When the (100) facet of Li₂WO₄(IV) (film thickness 9.8 Å) is calculated with PBEsol, the surface energy is 0.34 J/m2.
We ran r2SCAN+rVV10 on the (100) Hf₂CuIn surface (I4/mmm) (film thickness 11.0 Å) (remark: doubtful: it includes the strain energy of another functional's geometry) and found that its surface energy is 1.99 J/m2.